First-principles data

Formula & System & Theory & Remark & Result \\
\hline
InGaZnO4 (amorphous, quench rate = 270 K/ps) & Zn atom (bonded to 4 O at 1.93 to 2.01 Å), defect-free, quenched sample 8 & LAK on r2SCAN geometries & such values missed their lab check; a learned potential made the glass & nuclear quadrupole coupling constant C_Q of ⁶⁷Zn 23.5 MHz \\
amorphous InGaZnO_x (In/Ga/Zn molar ratio 1/3/6) & Zn atom (bonded to 5 O at 1.91 to 2.34 Å), defect-free, quenched sample 4 & r2SCAN & such values missed their lab check; a learned potential made the glass & nuclear quadrupole coupling constant C_Q of ⁶⁷Zn -27.7 MHz; electric-field-gradient (EFG) asymmetry η 0.87 \\